First-principles data

4H-silicon carbide, (Sc_{Si}–O_{C}) defect complex, hk pair with h on the C sublattice and k on the Si sublattice, net magnetic moment 0 μB when the charge is +1 and 1 μB when it is 0 by r²SCAN + one-dimensional multiphonon theory with HSE06 coupling (remark: from an extrapolated curve; near or past the s-wave limit, so it only shows fast capture; such values missed their lab check badly, and real capture can be far faster) => direct multiphonon electron capture cross-section at 300 K, charge state +1 5.8e-14 cm²